{"compound": "Y7In2Se3", "space_group": "C2/m", "method": "r²SCAN", "remark": "doubtful: the cell and its end members may not have kept one structure", "mixing enthalpy with respect to R-3m In3Se and R-3m Y3Se [meV/atom]": -315.2}